First-principles data

Within r²SCAN, Li interstitial in a-Nb2O5 (charge +1, mean over cells' lowest sites) (remark: a learned potential made the glass) is found to have a Bader effective charge of Li, positive for electron loss of 0.92 e and a net spin magnetization of 0 μ_B.
A substitutional Li dopant in iridium (Ir) in No. 225 was studied in r²SCAN, where its QTAIM atomic charge q(Li) equals 0.85 e, its Li magnetic moment equals 0.0 μ_B, its relaxation volume ΔV_rel equals -2.6 Å^3 and its nearest Li–Ir separation equals 2.70 angstrom.
Li on Ta's site in Ta2N in P-31m was studied in r²SCAN, where its QTAIM atomic charge q(Li) equals 0.87 e, its Li magnetic moment equals 0.0 μ_B, its relaxation volume ΔV_rel equals -2.6 Å^3 and its nearest Li–N separation equals 2.15 angstrom.
an extra Li atom in phosphosilicate glass with one P to eight Si (charge +1, mean over cells' lowest sites) was studied in r²SCAN (remark: the glass is a bond-switching model), where its Bader effective charge of Li, positive for electron loss equals 0.93 e and its net spin magnetization equals 0 μ_B.
Within r²SCAN, Li migration by the interstitial mechanism in TiSi2 in Fddd (axes a < b < c) is found to have a Bader charge of Li in the lowest-energy configuration of 0.74 e, a local magnetic moment on Li in the most stable configuration of 0.0 μ_B, a relaxation volume in the lowest-energy state of 12.7 Å^3, a shortest Li-Si distance in the lowest-energy state of 2.04 angstrom and a shortest Li-Ti distance in the lowest-energy state of 2.53 angstrom.
Within r²SCAN, an extra Li atom in hydrogenated amorphous silicon carbonitride (SiCN:H) with 21% H (charge 0, mean over cells) (remark: the glass is a bond-switching model; the guest binds to a flaw of the glass in some cells; charge or spin leaves the guest in some cells) is found to have an atoms-in-molecules charge of Li in the pre-migration state of 0.89 e, a total magnetisation at the starting point of the migration path of 1 μ_B, a NN distance of Li (initial state, IS, of the migration path) of 1.95 angstrom and an E_strain of the glass (initial state of migration) of 0.62 eV.
Within r²SCAN (VASP), Li on Al's site at the intrinsic stacking fault on (111) in Al in Fm-3m is found to have a lithium Bader net charge at the nearest site to the fault plane of 0.8 e, a closest lithium–aluminum contact at the position nearest the plane of the fault of 2.820 angstrom, a Li off-site displacement (site nearest the fault plane) of 0.02 angstrom, a lithium Bader net charge away from the fault (bulk-like site) of 0.8 e, a minimum Li–Al distance far from the fault plane of 2.810 angstrom and an off-site shift Δr(Li) at a site remote from the fault of 0.00 angstrom.
Within r²SCAN+rVV10, one Li atom on free-standing monolayer 1T-TiS2 with one S vacancy in the upper face (where it lands from below) is found to have a Bader effective charge of Li, positive for electron loss of 0.91 e, a m_Hirshfeld(Li) of 0.00 μ_B, a net spin magnetization of 3 μ_B and a minimum Li–S separation of 2.37 angstrom.